{"formula": "clean AlN(10-10)", "case": "surface Al atom (bonded to H and 3 N; 0.1 Å above the adsorbate-free surface's top heavy atom) beside reacted SiH3(NMe2) (split into C2H8NSi (on Al and N) and H (on Al)), coverage = 1.08/nm2", "xc": "PBEsol ΔSCF on r2SCAN+rVV10 geometries", "remark": "its lab check passed, but had no case like this; its calibration, in a metal, may not carry over; other products may be lower", "Al 2p3/2 binding energy (referenced to the vacuum level of the adsorbate-free surface, calibrated to one measured line) [eV]": 77.96}
{"formula": "bare α-Al2O3 (0001) substrate", "case": "surface Al atom (bonded to 5 O; 0.7 Å below the adsorbate-free surface's top heavy atom) beside reacted SiCl2 (split into Si (on O) and 2 × Cl (on Al)), coverage = 0.73/nm2", "xc": "r2SCAN ΔSCF on r2SCAN+rVV10 geometries", "remark": "its lab check passed, but had no case like this; its calibration, in a metal, may not carry over; other products may be lower", "Al 2p3/2 binding energy (referenced to the vacuum level of the adsorbate-free surface, calibrated to one measured line) [eV]": 78.76}